{"compound": "Sn3Fe6SiGe2", "space_group": "Immm, no. 71", "method": "TM", "remark": "doubtful: it includes the strain energy of another functional's geometry", "energy of mixing from Fe2SnGe and Fe2SnSi in the Fm-3m structure [meV/atom]": 3.636}